α-cristobalite SiO2(101) surface with 4.9 single silanol groups per nm², N atom (in C6H18HfN3; bonded to 2 C and Hf; one of 2 alike) of the adsorbed product of the step O-Hf(NEtMe)3* + NH3 → O-Hf(NH2)(NEtMe)2* + HNEtMe (earlier: Hf(NEtMe)4 binds at O-H and loses NEtMe as HNEtMe), adsorbed at an areal density of 0.61/nm²
functional: HSE06 ΔSCF on r2SCAN+rVV10 geometries
remark: its lab check passed, but had no case like this; the product may have lower forms
nitrogen 1s ionisation energy referred to the adsorbate-free surface's vacuum level after calibration against a single measured line: 402.89 eV

clean m-ZrO2(-111), N atom (in C3H10NSi; bonded to H and Si, and to 2 Zr of the surface) of reacted SiMe3(NHSiMe3) (split into C3H9Si (on O) and C3H10NSi (on Zr)), adsorbed at an areal density of 0.75/nm²
functional: HSE06 ΔSCF on r2SCAN+rVV10 geometries
remark: its lab check passed, but had no case like this; other products may be lower
nitrogen 1s ionisation energy referred to the adsorbate-free surface's vacuum level after calibration against a single measured line: 401.95 eV

clean NiAl(110), N atom (bonded to 2 C, and to Al of the surface) of intact adsorbed pyridine, adsorbed at an areal density of 1.08/nm²
functional: r2SCAN ΔSCF on r2SCAN+rVV10 geometries
remark: its lab check passed, but had no case like this
N 1s XPS peak position on a Fermi-referenced binding-energy scale calibrated with one measured line: 399.37 eV

NH2/NH-terminated β-Si3N4(0001) with 6.0 NH2 nm⁻² and 6.0 NH nm⁻², surface N atom (bonded to H, N and 2 Si; donating an H bond to N; 1.4 Å below the adsorbate-free surface's top heavy atom) beside reacted XeF2 (split into Xe (with no bond to the surface), F (with no bond to the surface) and F (on Si)), adsorbed at an areal density of 0.67/nm²
functional: r2SCAN ΔSCF on r2SCAN+rVV10 geometries
remark: its lab check passed, but had no case like this; other products may be lower
nitrogen 1s ionisation energy referred to the adsorbate-free surface's vacuum level after calibration against a single measured line: 403.78 eV
binding energy offset of the nitrogen 1s photoemission peak from the substrate's own peak: 3.36 eV
N 1s BE shift from the substrate line (initial-state part only): 3.00 eV
N 1s core-level shift from the substrate line (final-state part only): 0.36 eV

clean AlN(10-10), surface N atom (bonded to 3 Al, and to Hf of the adsorbate; level with the adsorbate-free surface's top heavy atom) beside the adsorbed product of the step Hf(NMe2)4 → Hf(NMe2)3* + NMe2*, adsorbed at an areal density of 1.08/nm²
functional: HSE06 ΔSCF on r2SCAN+rVV10 geometries
remark: its lab check passed, but had no case like this; the product may have lower forms
nitrogen 1s ionisation energy referred to the adsorbate-free surface's vacuum level after calibration against a single measured line: 400.95 eV
binding energy offset of the nitrogen 1s photoemission peak from the substrate's own peak: -0.17 eV

Ir(111), with a quarter layer of O in fcc hollows (2×2), N atom (bonded to O of the surface) of reacted NF3 (split into NO (with O from the slab, with no bond to the surface) and 3 × F (on Ir)), coverage 0.98 per nm²
functional: RPBE ΔSCF on r2SCAN+rVV10 geometries
remark: its lab check passed, but had no case like this; other products may be lower
N 1s XPS peak position on a Fermi-referenced binding-energy scale calibrated with one measured line: 400.52 eV

Ru(0001)-(2×2) with 0.25 ML of O in hcp sites, N atom (bonded to 2 C and Si; one of 3 alike) of intact adsorbed SiH(NMe2)3, adsorbed at an areal density of 0.99/nm²
functional: r2SCAN ΔSCF on r2SCAN+rVV10 geometries
remark: its lab check passed, but had no case like this; at best metastable, as a reacted form is lower
N 1s XPS peak position on a Fermi-referenced binding-energy scale calibrated with one measured line: 398.99 eV

amorphous HfO2 with 6.7 OH per nm², N atom (bonded to 3 H, and to Hf of the surface) of intact adsorbed NH3, coverage 0.84 per nm²
functional: HSE06 ΔSCF on r2SCAN+rVV10 geometries
remark: its lab check passed, but had no case like this; one small patch, and a learned potential made the glass
nitrogen 1s ionisation energy referred to the adsorbate-free surface's vacuum level after calibration against a single measured line: 405.23 eV

F-terminated Si(100)-(2×1) (one F per dimer atom), N atom (bonded to 2 C, and to Si of the surface) of intact adsorbed pyridine, adsorbed at an areal density of 0.85/nm²
functional: HSE06 ΔSCF on r2SCAN+rVV10 geometries
remark: at best metastable, as a reacted form is lower; less sure, as electrons probably drifted into a level that the hole pulls down
nitrogen 1s ionisation energy referred to the adsorbate-free surface's vacuum level after calibration against a single measured line: 406.81 eV

TiN(001)/ZrO2(010)/TiN(001) heterostructure with ZrO2 in the monoclinic phase, N atom (bonded to 5 Ti at 2.06 to 2.15 Å; in the electrode's outer plane) in a stack
functional: LAK ΔSCF on r2SCAN geometries
remark: atoms' shifts narrowly missed their lab check; one small model of the interface; the stack has a lower, rebuilt form; the stack's own moments are left out
Fermi-level-referenced N 1s binding energy (calibrated with one measured line): 396.52 eV
N 1s core-level shift relative to the mean binding energy inside the electrode: -0.45 eV

gaseous tris(N,N'-diisopropylformamidinato)yttrium (Y(iPr-fmd)3), N atom (bonded to 2 C and Y; one of 6 alike), isolated molecule
functional: r2SCAN ΔSCF on r2SCAN+rVV10 geometries
remark: its lab check passed, but lacked some of these elements
N 1s ionization potential (IP, relative to vacuum, aligned to one experimental line): 402.74 eV
shift in N 1s core ionisation energy relative to nitrogen attached to 3 H in NH3 gas: -2.78 eV
N 1s XPS shift due to initial-state effects, relative to N with 3 bonded H neighbors in NH3 vapor: -0.36 eV
final-state contribution to the N 1s core-level shift relative to N bonded to 3 H in gas-phase NH3: -2.42 eV

clean (100) surface of germanium with p(2×2) ordering of buckled dimers, N atom (in C3H8N; bonded to 2 C, and to Ge of the surface) of the adsorbed product of the step Hf(NEtMe)4 → Hf(NEtMe)3* + NEtMe*, adsorbed at an areal density of 0.78/nm²
functional: PBEsol ΔSCF on r2SCAN+rVV10 geometries
remark: its lab check passed, but had no case like this; the product may have lower forms
nitrogen 1s ionisation energy referred to the adsorbate-free surface's vacuum level after calibration against a single measured line: 402.56 eV

zinc-blende ZnS(110), with one H2S for each top Zn, a third of them split into SH and H, N atom (in C6H18HfN3; bonded to 2 C and Hf; one of 3 alike) of the adsorbed product of the step S-H* + Hf(NMe2)4 → S-Hf(NMe2)3* + HNMe2, adsorbed at an areal density of 0.82/nm²
functional: r2SCAN ΔSCF on r2SCAN+rVV10 geometries
remark: its lab check passed, but had no case like this; the surface is metastable, as it has a lower form; the product may have lower forms
nitrogen 1s ionisation energy referred to the adsorbate-free surface's vacuum level after calibration against a single measured line: 402.29 eV

all-amorphous HfO2-on-InGaZn4O7 stack, added N atom (bonded to 1 N at 1.51 Å, 2 Zn at 1.97 to 1.98 Å and 1 Hf at 2.16 Å; 1.1 Å into the amorphous InGaZn4O7 from the interface) at an O vacancy with 2 N in place of 2 O beside it (charge +2; 0.8 Å into the amorphous InGaZn4O7 from the interface) in a stack
functional: HSE06 ΔSCF
remark: atoms' shifts narrowly missed their lab check; one small model of the interface; includes a wider rearrangement of the stack; atoms move off their sites
ECL(N 1s) − E_VBM(a-InGaZn4O7) on a binding-energy scale calibrated to one measured line: 395.26 eV

pristine molybdenum (110) substrate, N atom (bonded to 2 N, and to Mo of the surface) of intact adsorbed benzotriazole, adsorbed at an areal density of 0.89/nm²
functional: r2SCAN ΔSCF on r2SCAN+rVV10 geometries
remark: its lab check passed, but had no case like this
N 1s XPS peak position on a Fermi-referenced binding-energy scale calibrated with one measured line: 399.10 eV

clean TiN(100), N atom (in C9H17HfN2; bonded to 2 C and Hf, and to Ti of the surface; one of 2 alike) of the adsorbed product of the step HfCp(NMe2)3 → Hf(C5H5)(NMe2)2* + NMe2*, adsorbed at an areal density of 0.86/nm²
functional: r2SCAN ΔSCF on r2SCAN+rVV10 geometries
remark: its lab check passed, but had no case like this; the program warned about the relaxation's electronic state; the product may have lower forms; the hole is probably overscreened in this small cell
N 1s XPS peak position on a Fermi-referenced binding-energy scale calibrated with one measured line: 399.24 eV
binding energy offset of the nitrogen 1s photoemission peak from the substrate's own peak: 2.02 eV
N 1s core-level shift from the substrate line (final-state part only): 1.08 eV

bare ZrN(100), surface N atom (bonded to 5 Zr; level with the surface's top heavy atom; one of 13 alike)
functional: RPBE ΔSCF on r2SCAN+rVV10 geometries
remark: its lab check passed, but had no case like this
N 1s XPS peak position on a Fermi-referenced binding-energy scale calibrated with one measured line: 396.89 eV
binding energy offset of the nitrogen 1s photoemission peak from the substrate's own peak: -0.40 eV

amorphous InGaZnO4 surface at a coverage of 6.9 OH per nm², N atom (bonded to 2 C and Zr, and to Ga of the surface; N-C 1.47 to 1.48 Å, N-Zr 2.26 Å, N-surface Ga 2.07 Å) of intact adsorbed ZrCp(NMe2)3, adsorbed at an areal density of 0.86/nm²
functional: PBEsol ΔSCF on r2SCAN+rVV10 geometries
remark: its lab check passed, but had no case like this; one small patch, and a learned potential made the glass; the surface is metastable, as it has a lower form; at best metastable, as a reacted form is lower
nitrogen 1s ionisation energy referred to the adsorbate-free surface's vacuum level after calibration against a single measured line: 403.87 eV

amorphous Al2O3 film with TiN(001) top and bottom electrodes and 5.2 × 10¹⁴ cm⁻² of extra oxygen, mean line of the regular N atoms inside the electrode in a stack
functional: LAK ΔSCF on r2SCAN geometries
remark: one small model of the interface; the stack has a lower, rebuilt form
Fermi-level-referenced N 1s binding energy (calibrated with one measured line): 397.24 eV

gaseous tetrakis(diethylamido)zirconium (Zr(NEt2)4), N atom (bonded to 2 C and Zr; one of 4 alike), gas phase, single molecule
functional: PBEsol ΔSCF on r2SCAN+rVV10 geometries
remark: its lab check passed, but lacked some of these elements
N 1s ionization potential (IP, relative to vacuum, aligned to one experimental line): 402.67 eV
shift in N 1s core ionisation energy relative to nitrogen attached to 3 H in NH3 gas: -2.85 eV

amorphous HfO2 film with TiN(001) top and bottom electrodes and 5.2 × 10¹⁴ cm⁻² of extra oxygen, N atom (bonded to 1 Al at 1.86 Å and 3 Ti at 1.97 to 2.03 Å; bonded to the added Al; in the electrode's outer plane) at Al on Ti's site (0.9 Å outside the electrode's outer plane) in a stack
functional: LAK ΔSCF on r2SCAN geometries
remark: atoms' shifts narrowly missed their lab check; one small model of the interface; the stack has a lower, rebuilt form; includes a wider rearrangement of the stack; atoms move off their sites
Fermi-level-referenced N 1s binding energy (calibrated with one measured line): 395.76 eV
N 1s BE shift vs. the mean BE inside the defect-free electrode: -1.48 eV

amorphous Al2O3 with 7.2 OH per nm², N atom (bonded to 2 C and Si; one of 2 alike) of intact adsorbed SiH(NMe2)3, coverage 0.90 per nm²
functional: HSE06 ΔSCF on r2SCAN+rVV10 geometries
remark: its lab check passed, but had no case like this; one small patch, and a learned potential made the glass; the surface is metastable, as it has a lower form
nitrogen 1s ionisation energy referred to the adsorbate-free surface's vacuum level after calibration against a single measured line: 404.47 eV